Computed values

Calculations on ordered Zn3P0.5As1.5 (R-3m, #166) with SevenNet-0 (machine-learned potential) yield a lowest optical phonon at the zone centre (negative if imaginary) of -57.17 cm⁻¹.